DFT results

| Formula | System | Method | Remark | Segregation energy from its most stable site in bulk MoSi2 (negative if bound) (mean per solute atom) [eV] |
|---|---|---|---|---|
| S at the asymmetric 60° grain boundary (-9 3 4)/(-5 -1 20) in C11b MoSi2 | lowest arrangement found, 3.32 solute atoms per nm² | RPBE | not checked against measurements; the solute changed the boundary's structure; a lower structure may exist | -6.30 |